Computed values

| Compound | Symmetry | Method | Remark | Result |
|---|---|---|---|---|
| fcc CrH2 | - | PBE | not the ground state | density of states N(E) averaged over approximately EF ± 0.2 eV 0.492 states/eV per atom; Fermi velocity averaged over the Fermi surface 3.613 10⁵ m/s; DOS spin polarization near EF 22.82 % |
| thorium silicide (ThSi2) | I4/mmm | r2SCAN | doubtful | density of states N(E) averaged over approximately EF ± 0.2 eV 0.608 states/eV per atom |